formula, system, method, remark, quadrupole coupling C_Q of ¹⁷O [MHz]
amorphous InGaZnO4 of low density (4.75 g/cm³), "O atom (bonded to 1 In, 1 Ga and 1 Zn at 1.79 to 2.21 Å), defect-free, quenched sample 6", LAK on r2SCAN geometries, such values missed their lab check; a learned potential made the glass, 4.38